compound; symmetry; method; remark; E_f [eV/atom]
NbV3S8; Imm2, No. 44; HSE06+D3(BJ); doubtful: it includes the strain energy of another functional's geometry; -1.16
BaPt4B4; I4/m, No. 87; PET-OMat-S (machine-learned potential); -; -0.39
RuInSn; P4/mbm, No. 127; r2SCAN-L; doubtful: it includes the strain energy of another functional's geometry; -0.09
Ba2LaRh; P4/nmm; HSE06 hybrid DFT; doubtful: it includes the strain energy of another functional's geometry; -0.42
LaRu2Ge2; I4/mmm, No. 139; WC; doubtful: it includes the strain energy of another functional's geometry; -0.65
SnGe2Si3C2; Cm, No. 8; r2SCAN meta-GGA; -; 0.50
H8N2ClF; F-43m, No. 216; RPA@r2SCAN; -; -0.67
Mg4Cd4S4TeSe3; I4/mmm, No. 139; DFT (PBEsol); -; -0.85
PbCdI4; C2/m, No. 12; vdW-DF-cx; doubtful: it includes the strain energy of another functional's geometry; -0.97
Sc5PS4; Immm, No. 71; r2SCAN-L; doubtful: it includes the strain energy of another functional's geometry; -1.98
La3NiIr2Zn3; P-62m, No. 189; LAK; doubtful: it includes the strain energy of another functional's geometry; -0.58
Co2NiAl4; R3m; SevenNet-l3i5 (machine-learned potential); -; -0.31